Task: estimate the r²SCAN+rVV10//rev-vdW-DF2 result for the reaction Mo(PhEt)2* → Mo(cyclo[C(CHCH3)CHCHCHCHCH])(PhEt)* + H* on Mo(110) precovered with 9.1 H per nm² (1.75 nm² cell, PhEt: ethylbenzene) (remark: the same calculation in rev-vdW-DF2 missed its lab check on clean surfaces' barriers).
Answer: activation energy from the adsorbed reactant 0.33 eV

Task: estimate the harmonic transition-state theory on RPBE//rev-vdW-DF2 result for the surface reaction Si3H8* + I* ⟶ SiH3SiH2SiH2* + HI* over Si-terminated NbSi2(10-12) with 5.2 nm⁻² of preadsorbed I (simulation cell of 1.53 nm² in the surface plane) (remark: an adsorbed state may be short-lived; the barrier may be too high, as the path starts above the reactants' lowest state; the surface itself rearranges).
Answer: log10 k_fwd (s⁻¹ per site, unit coverages) at 200 °C -7.4, log10 k_fwd (s⁻¹ per site, unit coverages) at 300 °C -4.1 and log10 k_fwd (s⁻¹ per site, unit coverages) at 400 °C -1.7

Q: What does r²SCAN+rVV10 give for the reaction Ni* + 2 HCl(g) + CO(g) → Ni vacancy holding 2 H + NiCl2(CO)(g) at a top Ni atom (originally bonded to 5 O) on clean NiO(100) (lateral cell area of 1.38 nm²) (remark: not checked against measurements; another spin state is close in energy)?
A: The ΔE_overall per atom removed is -0.19 eV.

Q: What does r²SCAN+rVV10 give for the band of the bend of OH bonded to Si (2 modes per cell) at the reacting site before the step O-HfI3* + NH3 → O-HfI2(NH2)* + HI (earlier: HfI4 binds at O-H and loses I as HI) on OH-terminated α-cristobalite SiO2(101) with 4.9 single Si-OH groups per nm² (lateral cell size 1.6 nm²) (remark: such values missed their lab check in r2SCAN+rVV10)?
A: The ω_harm (lowest mode of the band) is 873 cm^-1 and the highest harmonic normal-mode frequency within the band is 879 cm^-1.